Computed values

Formula & Case & Theory & Remark & Result \\
\hline
gas-phase reaction GeH3Me → GeH2Me + H & - & ωB97M(2)//PBE0-D3(BJ) & - & bond dissociation enthalpy at 298 K 357.5 kJ/mol \\
the gas-phase reaction AlCl3(NH2Me) → AlCl3 + MeNH2 & - & CCSD(T)//PBE0-D3(BJ) & - & bond dissociation enthalpy at 298 K 173.0 kJ/mol \\
the gas-phase reaction SiCl3(OCH2CF3) → SiCl3 + OCH2CF3 & - & CCSD(T)//PBE0-D3(BJ) & not checked against measurements & bond dissociation enthalpy at 298 K 495.8 kJ/mol \\
the gas-phase reaction InF3(NHMe2) → InF3 + HNMe2 & - & PBE0-D3(BJ) & this method missed its lab check & bond dissociation enthalpy at 298 K 154.7 kJ/mol; reaction entropy at 298 K and 1 bar 151 J/(mol K) \\
gas-phase reaction PbH2 → PbH + H & - & PBE0-D3(BJ) & spin-orbit coupling is treated only roughly & bond dissociation enthalpy at 298 K 202.7 kJ/mol; reaction entropy at 298 K and 1 bar 98 J/(mol K) \\
gas-phase reaction IrF3 → IrF2 + F & - & r2SCAN-D4//PBE0-D3(BJ) & not checked against measurements & bond dissociation enthalpy at 298 K 325.5 kJ/mol \\
gas-phase reaction SnH2F2 → SnHF2 + H & - & ωB97M-V//PBE0-D3(BJ) & - & bond dissociation enthalpy at 298 K 305.2 kJ/mol; Gibbs energy of reaction at 298 K and 1 bar 269 kJ/mol; Gibbs energy of reaction at 500 K and 1 bar 243 kJ/mol; Gibbs energy of reaction at 700 K and 1 bar 217 kJ/mol \\
gas-phase reaction HfCp(OEt)3 → HfCp(OEt)2 + OEt & - & CCSD(T)//PBE0-D3(BJ) & not checked against measurements & bond dissociation enthalpy at 298 K 479.1 kJ/mol \\
gas-phase reaction GeCl3(OMe) → GeCl3 + OMe & - & CCSD(T)//PBE0-D3(BJ) & not checked against measurements & bond dissociation enthalpy at 298 K 370.3 kJ/mol \\
gas-phase reaction Cr(CO)5(PEt3) → Cr(CO)5 + PEt3 & - & PBE0-D3(BJ) & this method missed its lab check & bond dissociation enthalpy at 298 K 221.8 kJ/mol; reaction entropy at 298 K and 1 bar 198 J/(mol K) \\
gas-phase reaction ReCp(CO)2(PMe3) → ReCp(CO)(PMe3) + CO & - & ωB97M-V//PBE0-D3(BJ) in PySCF & not checked against measurements; a ground state's spin is unsure & bond dissociation enthalpy at 298 K 290.3 kJ/mol \\
gas-phase reaction WCl5I → WCl5 + I & - & r2SCAN-D4//PBE0-D3(BJ) & spin-orbit coupling is treated only roughly & bond dissociation enthalpy at 298 K 96.0 kJ/mol \\
the gas-phase reaction ScCp2(NEt2) → ScCp2 + NEt2 & - & r2SCAN-D4//PBE0-D3(BJ) & not checked against measurements & bond dissociation enthalpy at 298 K 291.0 kJ/mol \\
gas-phase reaction SiMe3(NHEt) → SiMe3 + NHEt & - & ωB97M(2)//PBE0-D3(BJ) & not checked against measurements & bond dissociation enthalpy at 298 K 430.8 kJ/mol \\
gas-phase reaction In(guan) → In + guan & guan: N,N'-diisopropyl-2-dimethylamidoguanidinato & ωB97M-V//PBE0-D3(BJ) & not checked against measurements; unsure, as CCSD(T) disagrees; spin-orbit coupling is treated only roughly & bond dissociation enthalpy at 298 K 316.3 kJ/mol; Gibbs energy of reaction at 298 K and 1 bar 275 kJ/mol; Gibbs energy of reaction at 500 K and 1 bar 246 kJ/mol; Gibbs energy of reaction at 700 K and 1 bar 217 kJ/mol \\
gas-phase reaction SnF4(py) → SnF4 + pyridine & py: pyridine & ωB97M-V//PBE0-D3(BJ) & not checked against measurements & bond dissociation enthalpy at 298 K 124.5 kJ/mol; Gibbs energy of reaction at 298 K and 1 bar 79 kJ/mol; Gibbs energy of reaction at 500 K and 1 bar 46 kJ/mol; Gibbs energy of reaction at 700 K and 1 bar 14 kJ/mol \\